Simulation summary

Compound, Space group, Case, Theory, Remark, ΔE_sub [eV]
SrSnO3, Imma, "substitutional Ca impurity at the Sr site, 1/6 substitution", PET-OMat-S (machine-learned potential), -, 0.04
La2W2O9, P-1, "substitutional S impurity at the O site (site 7 of 9), 1/18 substitution", PBEsol, -, 3.77
TlBC4N4, C2/c, "substitutional Si impurity at the C site, 1/16 substitution", PBEsol, doubtful: it relaxed to a cell whose proportions differ from the given one's by over 8%, 1.48
Sc2Rh5GaB2, P4/mbm, "substitutional Al impurity at the B site, 1/8 substitution", optB86b-vdW, doubtful: it includes the strain energy of another functional's geometry, 0.83
NbVMnSe4, P1, "As substituting for Se (next to 1 Mn, 1 Nb and 2 V), 1 in 16", PBEsol, -, 0.95
Y6RuIn2, P31m, "substitutional Ge impurity at the In site, 1/6 substitution", MACE-MPA-0 (machine-learned potential), -, -0.88
Sr3TaGa2O9, P-3m1, "substitutional Ge impurity at the Ga site, 1/4 substitution", PET-OMat-S (machine-learned potential), -, -1.53
ZrV4Mo, F-43m, "substitutional Cr impurity at the vanadium site, 1/16 substitution", optB86b-vdW, doubtful: it includes the strain energy of another functional's geometry, -0.21